First-principles data

H in-diffusion at Al-terminated Al3Ta(110), the most weakly bound atom of an adsorbed layer of 10.0 H atoms/nm² (7 per cell), with the others left on the surface, from its most stable site up to 2.15 Å deep to that 2.15 to 5 Å deep, no tunneling; rev-vdW-DF2 + harmonic transition-state theory (remark: not checked against measurements; a lower route may have been missed); log₁₀ rate constant (s⁻¹) at 200 °C: 2.7; log₁₀ rate constant (s⁻¹) at 300 °C: 4.5; log₁₀ rate constant (s⁻¹) at 400 °C: 5.9